First-principles data

| Crystal | Symmetry | System | Theory | Remark | Result |
|---|---|---|---|---|---|
| beta-P2Zn | P21/c | Au replacing P (Au_P) (site 4 of 4), substituted fraction x = 1/16 | rVV10 | doubtful: it includes the strain energy of another functional's geometry | substitution energy 1.48 eV |
| ZrTaC2 | P3m1 | Sc substituting for Ta (site 2 of 3), 1 in 9 | SG4 | - | density of states within about 0.4 eV of the Fermi level 0.260 states/eV per atom |
| S4SnTe | Pmn21 | 2D form, thickness of 3 layers | TASK | - | hole mass (harmonic mean over directions) 0.602 m_e |
| Cr2GeSe6V | R3 | - | DFT (r2SCAN) | - | lattice constant a 6.462 Å; lattice constant c 17.24 Å |
| SrAgAuSnS4 | C2 | - | DFT-PBEsol | - | transverse speed of sound in a polycrystal 1.313 km/s; elastic Debye temperature 153.3 K |
| Co4Cu | - | (110) slab, film thickness ~12 Å, {210}-oriented with respect to the parent cubic axes, Ni in place of the outermost Co | DFT-PBEsol | - | work function 4.51 eV |
| Ta2Ru3Al | P4/mmm | - | DFT-PBEsol | - | volume 14.7 Å³/atom |
| HfVO4 | P2/c | (010) surface, 15.3 Å film | hybrid DFT (HSE06) | - | largest spin moment on one atom 0.837 μB |